{"formula": "hydroxylated m-ZrO2(-111) slab with 4.5 bridge-bonded OH per nm² of surface", "case": "C atom (bonded to 2 H, C and Si) of intact adsorbed Si(nPr)Cl3, adsorbed at a surface density of 0.75 × 10¹⁴ per cm²", "xc": "r2SCAN+rVV10", "remark": "partly dissociated, with a bond stretched by over 18%; at best metastable, as a reacted form is lower; a bond of the surface opens", "shortest C–H bond [Å]": 1.09, "maximum C–H bond length [Å]": 1.10, "interatomic distance between bonded C atoms [Å]": 1.52, "C-Si bond distance [Å]": 1.91, "vertical distance above the highest heavy atom of the adsorbate-free surface [Å]": 3.0}